[DFT-r2SCAN] Ca2ScBiO6 (P21/c): lattice parameter a = 5.570 Å, unit-cell parameter b = 5.769 Å, lattice parameter c = 9.739 Å
[PBEsol+DMFT] Pd2CuIn (P4/mmm, No. 123): max. long-lived d moment (PM state) = 0.008 μB, maximum short-time (τ = 0) d-shell moment = 0.652 μB
[MACE-MPA-0 (machine-learned potential)] TaNbRu3 (Cmcm, No. 63): vt (polycrystal) = 2.069 km/s, ΘD (elastic) = 276.9 K
[DFT-PBEsol] macedonite (PbTiO3): computed widest gap in the density of states around EF = 1.698 eV, computed HOMO-LUMO energy gap ΔEHL = 1.698 eV
[MS-PBEl] Ti4Zn (I4/mmm, No. 139): electronic density of states near the Fermi level (within about 0.4 eV) = 1.175 states/eV per atom
[DFT-HSE06] MgPbSnSe3 (P3m1, No. 156): computed band gap Eg = 0.55 eV
[DFT-HSE06] V3Ru4Zn (R-3m, No. 166), (11-20) slab, 6.3 Å film: work function φ = 4.79 eV
[PET-OMat-S (machine-learned potential)] LaRuIn4 (Pmma): formation enthalpy = -0.34 eV/atom
[DFT-PBEsol] Cd3HgS2SeTe (Amm2, No. 38): excess enthalpy over a mechanical mixture of Amm2 Cd4S2SeTe and Amm2 Hg4S2SeTe = 9.025 meV per atom
[PET-OMat-S (machine-learned potential)] Cu2HgGeSe3Te (Amm2, No. 38): formation enthalpy = -0.20 eV/atom
[DFT-r2SCAN] Mg4NiCu2 (R-3m), Fe substituting for Ni, 1 in 4: electronic density of states near the Fermi level (within about 0.4 eV) = 0.383 states/eV per atom, spin polarization near the Fermi level = -7.00 %, total magnetization of the cell = 2.557 μB, largest local magnetic moment (spin contribution) = 3.050 μB
[DFT-r2SCAN] PtAg3, (11-20)-cut slab, about 8 Å thick ({110} on the underlying cubic axes), with Mg for the outermost Ag (remark: doubtful): electronic density of states near the Fermi level (within about 0.2 eV) = 0.409 states/eV per atom